Computed values

When Re-site Mn (7-fold site) in ReI3 in P21/m (site fraction 1/6) is calculated with hybrid DFT (HSE06), the net magnetic moment of the simulation cell (spin only) is 0.000 μ_B and the maximum spin magnetic moment on a single atom is 3.576 μ_B. We ran TM on a neutral vacant S site (site 6 of 6) in Hg3Cd4S6Se in R3m (42-atom host supercell) and found that its net magnetic moment of the simulation cell (spin only) is 0.000 μ_B and its maximum spin magnetic moment on a single atom is 0.000 μ_B. We ran DFT (r2SCAN) on a neutral Al vacancy (site 4 of 7) in Al7P2As3Sb2 in R3m (56-atom cell) (remark: doubtful: the moment doesn't fit the electron count, so bands are partly filled on this k-mesh) and found that its net magnetic moment of the simulation cell (spin only) is 1.519 μ_B and its maximum spin magnetic moment on a single atom is 0.227 μ_B. We ran DFT (PBEsol) on Bi-site Ni (site 2 of 2) in GeBi4Te7 in P-3m1 (site fraction 1/12) (remark: doubtful: the moment doesn't fit the electron count, so bands are partly filled on this k-mesh) and found that its net magnetic moment of the simulation cell (spin only) is 1.117 μ_B and its maximum spin magnetic moment on a single atom is 0.561 μ_B. When B-site Zn in AgBGeO4 in I-4 (site fraction 1/4) is calculated with DFT (PBEsol) (remark: doubtful: the moment doesn't fit the electron count, so bands are partly filled on this k-mesh), the net magnetic moment of the simulation cell (spin only) is 0.774 μ_B and the maximum spin magnetic moment on a single atom is 0.104 μ_B. We ran r²SCAN+D3(BJ) on O-site F (6-fold site) in BiLi3O4 in P2/c (dopant: F, 6.25%) and found that its net magnetic moment of the simulation cell (spin only) is 1 μ_B and its maximum spin magnetic moment on a single atom is 0.250 μ_B. We ran DFT (PBEsol) on Ga-site Cd in rhombohedral GaLaO3 (site fraction 1/6) and found that its net magnetic moment of the simulation cell (spin only) is 1 μ_B and its maximum spin magnetic moment on a single atom is 0.130 μ_B. We ran DFT (r2SCAN) on Ge substituting for P in KNbP2O8 in C2/c (1 in 8) and found that its net magnetic moment of the simulation cell (spin only) is 1 μ_B and its maximum spin magnetic moment on a single atom is 0.625 μ_B. When Sb-site Hg in trigonal Cs3Sb2Cl9 in P-3m1 (site fraction 1/4) is calculated with DFT (r2SCAN) (remark: doubtful), the net magnetic moment of the simulation cell (spin only) is 0.333 μ_B and the maximum spin magnetic moment on a single atom is 0.063 μ_B. We ran r²SCAN+rVV10 on Li-site Mn in LiH2AsOF6 in Imma (site fraction 1/4) and found that its net magnetic moment of the simulation cell (spin only) is 4 μ_B and its maximum spin magnetic moment on a single atom is 4.332 μ_B. When S-site Sb (site 1 of 2) in Zn2STe in R3m (site fraction 1/8) is calculated with HLE17 (remark: doubtful: the moment doesn't fit the electron count, so bands are partly filled on this k-mesh), the net magnetic moment of the simulation cell (spin only) is 0.567 μ_B and the maximum spin magnetic moment on a single atom is 0.114 μ_B. When a neutral Li interstitial in OsFrF6 in R-3 (24-atom host supercell) is calculated with AM05, the net magnetic moment of the simulation cell (spin only) is 8 μ_B and the maximum spin magnetic moment on a single atom is 2.020 μ_B.